Computed values

gas-phase reaction ReCp(CO)2(NCMe) → ReCp(CO)(NCMe) + CO, NCMe: acetonitrile | a collision-limit estimate on PBE0-D3(BJ) (remark: not checked against measurements; a ground state's spin is unsure) | log₁₀ of the upper-bound high-pressure-limit rate coefficient in s⁻¹ at 200 °C -14.4 | log₁₀ of the upper-bound high-pressure-limit rate coefficient in s⁻¹ at 300 °C -8.7 | log₁₀ of the upper-bound high-pressure-limit rate coefficient in s⁻¹ at 400 °C -4.7
methylated a-SiO₂ slab modeling SiOCH, bearing 2.8 Si-CH₃ groups and 1.4 OH groups per nm², benzoic acid adsorbed, cell footprint 1.45 nm² | rev-vdW-DF2//r2SCAN+rVV10 (remark: not checked against measurements; one patch of a glass that a learned potential made; the slab may have a lower form) | non-dissociative adsorption energy (negative if bound) -0.81 eV
otherwise clean Si(001)-2×1, with one Sb atom in the nearest like top site that isn't bonded to the site, reaction H* + H* → H2(g) (recombinative desorption) at the two atoms of one dimer (Si-H and Si-H), 2.36 nm² cell | transition-state theory on r2SCAN+rVV10 (remark: this method missed its lab check on barriers) | base-10 logarithm of the barrier-crossing rate constant in s⁻¹ at 400 °C -5.4 | base-10 logarithm of the barrier-crossing rate constant in s⁻¹ at 600 °C -1.1 | base-10 logarithm of the barrier-crossing rate constant in s⁻¹ at 800 °C 1.7 | base-10 logarithm of the barrier-crossing rate constant in s⁻¹ at 1000 °C 3.5
gaseous Si(OH)3(OMe), name: trihydroxy(methoxy)silane | ωB97M-V//ωB97X-D3(BJ) (remark: not checked against measurements) | vertical ionization energy 10.91 eV | adiabatic ionisation potential (AIP) 9.91 eV
gaseous Si(NMe2)3(OH), name: tris(dimethylamino)(hydroxy)silane | PBE0-D3(BJ)//ωB97X-D3(BJ) (remark: not checked against measurements) | vertical ionization energy 7.53 eV | adiabatic ionisation potential (AIP) 7.01 eV
SiI2OC(CH3)(CHC(CH3)(O)) adsorbed on Co/Si-terminated CoSi(100) | rev-vdW-DF2 (remark: an adsorbate has partly split; some starts fell apart, so it may be short-lived) | Bader charge on the adsorbate (net) -0.86 e | ΔΦ upon adsorption (1 adsorbate per 1.56 nm²) -0.12 eV | highest adsorbate normal-mode frequency (harmonic approximation) 3076 1/cm
4H-SiC (P63mc), interstitial H next to interstitial O, 4H polytype, charge -1, Cs symmetry, local vibrational mode: the highest of 4, mainly a stretch of Si-H | DFT-r2SCAN (remark: the structure may be metastable in r2SCAN) | vibrational frequency in the harmonic approximation 2139 1/cm | ω_harm (defect H → D) 1532 1/cm
gas-phase dissociative electron attachment e⁻ + TiCp(NMe2) → TiCp⁻ + NMe2 | B2GP-PLYP-D3(BJ)//ωB97X-D3(BJ) (remark: not checked against measurements; a ground state's spin is unsure) | 0 K thermochemical limit for the reaction 3.26 eV
R3m-structured InGaZnO₄ with 7.7×10²⁰ Hf atoms per cubic centimeter in place of 6.25% of its Zn atoms, Ga/Zn layer-ordered crystal, periodic neutral dopants, pristine r2SCAN cell, no SOC | DFT-r2SCAN (remark: not checked against measurements) | doped-to-undoped band velocity ratio at the Fermi surface, corrected for supercell band folding 1 | Bloch character of the unfolded band at the Fermi energy 99 % | Hf band character at EF 0.5 % | projected weight of the undoped band on the atom to be replaced, at the Fermi surface 0.5 %
Ta(HBr)(NH)* → Ta(NH)* + HBr* on the N-terminated ε-TaN(101̄1) surface | optB88-vdW//rev-vdW-DF2 (remark: the same calculation in rev-vdW-DF2 missed its lab check) | forward barrier Ea,fwd, referenced to the adsorbed reactant 0.12 eV
amorphous-phase Nb₂O₅, one Ne atom, guest in the most stable position of one cell, its centre 2.88 Å from the nearest atom of the empty glass, nearest guest–host pair Ne–O at 2.89 Å | rev-vdW-DF2 on r2SCAN+rVV10 geometries (remark: not checked against measurements; a learned potential made the glass) | gas insertion energy E_ins (w.r.t. the free gas, negative for binding) -0.08 eV
B11 TiAu (P4/nmm), cell and coordinates from the r²SCAN meta-GGA | LAK + Boltzmann transport with a constant relaxation time (remark: the same calculation in r2SCAN missed its lab check on Hall coefficients for a constant mean free path; so anisotropic that a polycrystal's value can lie far from the mean) | ordinary low-field Hall coefficient RH for B ∥ a at 295 K (negative for electrons) 0.242 ×10⁻¹⁰ m³/C | low-field ordinary RH (295 K, H ∥ c) 1.67 ×10⁻¹⁰ m³/C | directional mean of the ordinary Hall coefficient for ωcτ ≪ 1 at 295 K (RH < 0 for electrons) 0.719 ×10⁻¹⁰ m³/C
Mn at the Σ5 (210)[001] symmetric tilt grain boundary in fcc Cu, substituting for Cu, 7.0 solute atoms per nm² | PBEsol + Landauer transport (remark: the same calculation in r2SCAN missed its lab check on pure metals' clean boundaries; what a magnetic solute adds depends strongly on the functional; may not be converged) | RA_↑ 0.419 fΩ m² | spin-down resistance-area product 1.06 fΩ m²
gallium zinc oxide (amorphous, 5 Ga per 1 Zn), Ga atom (with a share of the trapped electrons; neighbours O at 1.90, 1.90 and 1.96 Å; H at 1.86 Å; nearest metal Ga at 2.43 Å; 1.58 Å from the defect) at an O vacancy holding one H (charge -1; as H on metal; the missing O was bonded to 3 Ga; nearest metals Ga at 1.6 Å, Ga at 1.8 Å, Ga at 2.1 Å, Ga at 3.4 Å and Ga at 3.4 Å) | HSE06 ΔSCF on r2SCAN geometries (remark: not checked against measurements; a learned potential made the glass; metals trap two of the electrons, and in HSE06 such forms are almost never as stable as charge +1; without the cell's charged background, about 0.2 eV higher per unit of positive charge) | Ga 2p core-level shift (CLS) from the mean Ga binding energy in the pristine film -0.32 eV
amorphous In-Ga oxide (In:Ga = 2:1), O atom (neighbours Ga at 1.90 Å (which has 4 O), In at 2.09 Å (5 O), Ga at 2.15 Å (4 O), In at 2.48 Å (6 O); 2.28 Å from the defect) at an O vacancy (charge +1; the missing O was bonded to 2 In and 2 Ga; nearest metals Ga at 1.8 Å, Ga at 1.9 Å, In at 2.6 Å, In at 2.9 Å and Ga at 3.4 Å) | HSE06 on r2SCAN geometries (remark: not checked against measurements; a learned potential made the glass; this form is never the stable one in HSE06) | ¹⁷O isotropic hfcc -52.3 MHz | smallest-magnitude ¹⁷O A-tensor principal component -41.1 MHz | intermediate-magnitude principal value of the ¹⁷O hyperfine tensor -41.3 MHz | largest-magnitude ¹⁷O A-tensor principal component -74.6 MHz
a single Cu adatom on one layer of pseudomorphic Ni on Ru(0001) | DFT-PBEsol (remark: not checked against measurements; the added element's arrangement is assumed) | Ea for hopping along the fast-diffusion direction 0.073 eV | energy barrier for the exchange mechanism with a surface atom 0.623 eV
reduced-density amorphous InGaZnO₄ (ρ = 5.24 g cm⁻³), In atom (bonded to 5 O; 2.89 Å from the defect) at an O vacancy holding two H (charge +2; as one H on metal and a hydroxyl; the missing O was bonded to 2 Ga and 1 Zn; nearest metals Ga at 1.9 Å, Ga at 1.9 Å, Zn at 2.6 Å, In at 3.6 Å and Ga at 3.8 Å) | DFT-r2SCAN (remark: such values missed their lab check, which had only other elements; a learned potential made the glass; the sign means little, as η is near 1) | quadrupole coupling constant C_Q of ¹¹⁵In 285 MHz | electric-field-gradient (EFG) asymmetry η 0.94
amorphous 3:2:1 indium-gallium-zinc oxide, O atom (bonded to 1 In, 2 Ga and 1 Zn; to 1 In, 1 Ga and 1 Zn without the defect; 2.60 Å from the defect) at interstitial H (charge -1; as H on metal; nearest metals Ga at 1.6 Å, In at 2.5 Å, In at 2.7 Å, Ga at 3.2 Å and Ga at 3.3 Å) | LAK on r2SCAN geometries (remark: such values missed their lab check; a learned potential made the glass; usually not the lowest form at this charge; includes a lasting rearrangement of the glass) | ¹⁷O C_Q 2.58 MHz
isolated Rh atom on free-standing monolayer 1H-MoS₂ stretched biaxially by 6%, with two closest-spaced S vacancies on opposite faces, adsorption geometry, 79-atom sheet under periodic boundary conditions | HSE06+rVV10 on r2SCAN+rVV10 geometries | energy of the highest occupied state referenced to the atom-side vacuum level -6.11 eV | LUMO energy relative to the vacuum level on the atom's side -5.36 eV
V_O defect in the Pt(111)–m-HfO₂(010)–Pt(111) sandwich, interface #1, 7.1 Å from the electrode's outermost atomic layer, in the monoclinic phase of HfO₂, CN = 3 (Hf), 9.4×10¹³/cm² | DFT-r2SCAN (remark: one site in one model) | q at EF of the electrode 2 e | number of electrons donated to the metal gate by the defect, Bader partitioning 0.81 | shortest Hf···Hf distance across the vacancy site 3.62 Å
hexagonal WC (P6̄m2), cell and coordinates from the r²SCAN meta-GGA | DFT-r2SCAN | average Fermi velocity 5.62 ×10⁵ m/s
dissociative attachment process e + AlH₃ → H⁻ + AlH₂ in the gas phase | PBE0-D3(BJ)//ωB97X-D3(BJ) (remark: not checked against measurements) | 0 K thermochemical limit for the reaction 2.79 eV
amorphous In-Ga-Zn oxide (In:Ga:Zn = 1:1:2), Zn atom (bonded to 5 O; 3.86 Å from the defect) at interstitial H (charge -1; as a hydroxyl; nearest metals Zn at 2.3 Å, Zn at 2.5 Å, Zn at 2.6 Å, In at 2.9 Å and Zn at 2.9 Å) | LAK on r2SCAN geometries (remark: such values missed their lab check; a learned potential made the glass; it may ionize in a larger cell; metals trap two of the electrons, and in HSE06 such forms are almost never as stable as charge +1; includes a lasting rearrangement of the glass) | zinc-67 quadrupolar coupling C_Q 27.6 MHz
single Ir adatom at an Cu-substituted A-type step of Ir(111), with every second edge atom replaced by Cu | r2SCAN+rVV10 (remark: the added element's arrangement is assumed) | step-foot site energy referenced to the terrace -1.307 eV
orthorhombic TiSi₂ (titanium silicide) (Cmcm), interstitial Si | DFT-r2SCAN (remark: this method missed its lab check on diffusion in compounds) | migration energy along a 0.81 eV | Ea for diffusion ∥ a, including the formation energy, stoichiometric material at 300 °C 5.07 eV | migration energy along the b axis 1.45 eV | activation energy for diffusion along b (formation + migration), stoichiometric crystal at 300 °C 5.71 eV | Em along c 1.02 eV | activation enthalpy for diffusion parallel to c, ΔHf + ΔHm, at stoichiometry and 300 °C 5.28 eV
regular Si-O bond near the interface of SiO2 on Si0.5Ge0.5(001) strained to Si, 0.6 Å into the Si0.5Ge0.5 from interface 1, total charge 0, reaction: Si-O + H2 → Si-H + H-O | r2SCAN+rVV10 (remark: one path at one site in one model; not checked against measurements) | ETS relative to neutral site + H₂(g) 2.45 eV | EFS relative to neutral site + H₂(g) 1.79 eV
gas-phase reaction Si(NMe2)3(OEt) → Si(NMe2)2(OEt) + NMe2 | CCSD(T)//PBE0-D3(BJ) (remark: not checked against measurements) | reaction enthalpy for bond cleavage at 298 K 423.2 kJ/mol
gas-phase reaction InH3 → InH2 + H | PBE0-D3(BJ) | interatomic distance from indium to the hydrogen atom of the leaving ligand in the reactant 1.725 Å | total Wiberg-Mayer bond order to the dissociating ligand 0.94 | relaxed bond force constant k_relaxed for the bond that dissociates 189 N/m | net charge on the dissociating ligand in the undissociated reactant from Bader analysis -0.37 e | ΔE_elec for dissociation into unrelaxed fragments 303 kJ/mol
O dangling bond (backed by one Si) near the interface of SiO2 on Si(001), 3.8 Å into the amorphous SiO2 from interface 1, total charge 0, reaction: O-H + H′2 → O-H′ + HH′ | HISS + transition-state theory with a kT/h prefactor (remark: one path at one site in one model; the reactants have a lower arrangement; the same calculation in HSE06 missed its lab check) | log10 of the ZPE-corrected forward rate constant in s⁻¹ at 125 °C -24.5 | log10 of the ZPE-corrected forward rate constant in s⁻¹ at 400 °C -9.0
N DB with two Ga back bonds and one Al back bond near the Si₃N₄/Al₀.₂₅Ga₀.₇₅N interfaces on the polar faces, 1.0 Å into the Al0.25Ga0.75N from interface 2, the N face, (000-1), of Al0.25Ga0.75N against Si3N4, total charge 0, reaction: N• + H2 → N-H + H | HISS (remark: one path at one site in one model; the dangling bond's spin starts on another atom; the bonds that change differ from those named; the released atom ends up bonded, not free; an end point may not be fully relaxed; more than one step, with one saddle converged; not checked against measurements) | transition-state energy relative to the isolated neutral dangling bond and gas-phase H₂ 0.80 eV
Ru self-diffusion along the coincidence interface of Ru(0001) with N-terminated wurtzite AlN(000-1), 4:3 coincidence cell, rotation angle 30°, AlN strained by 0.5% and 0.5% | DFT-r2SCAN (remark: this method missed its lab check; an idealized interface) | activation energy for Ru vacancy migration along [21̄1̄0] 1.90 eV | activation energy for Ru vacancy migration along [011̄0] 1.90 eV | migration energy of the Ru self-interstitial atom (SIA) in the [21̄1̄0] direction 0.54 eV | migration energy of the Ru self-interstitial atom (SIA) in the [011̄0] direction 0.54 eV
free-standing 2H-WTe₂ monolayer with an adsorbed Te atom | rev-vdW-DF2 (remark: such values missed their lab check) | (0/-) charge transition level above the VBM 1.52 eV | (0/-) charge transition level below the CBM -0.42 eV | ε(0/-1) − E_vac -3.38 eV